First-principles data

CF2Ti2 MXene, nanosheet, 2 layers thick by mBEEF → calculated band gap 0.0 eV
Sr3Li2AuSn3 [R32] by HSE06 → calculated band gap 0.0 eV
C5Hf2MoTi2 [#166], point defect B_i[0], 40 atoms/cell by HSE06 → density of states within about 0.4 eV of the Fermi level 0.202 states/eV per atom
silver, point defect Rh_Ag, 1 out of 27 by r²SCAN (remark: doubtful) → density of states within about 0.4 eV of the Fermi level 0.252 states/eV per atom